Calculated properties

Compound	Symmetry	Functional	Density [g/cm³]	Energy above competing phases [meV/atom]	Cohesive energy [eV/atom]
FHOV	R3m, No. 160	r²SCAN+rVV10	3.44	135	4.87